crystal  space group  case  theory  remark  net μ_spin per cell [μ_B]  largest local magnetic moment (spin contribution) [μ_B]
Al4As3P  P-43m  Ni substituting for Al, 1 in 16  DFT (PBE)  doubtful: the moment doesn't fit the electron count, so bands are partly filled on this k-mesh  1.888  0.897
PbSi2N4  I-42d  In substituting for Pb, 1 in 4  DFT (PBE)  -  1  0.060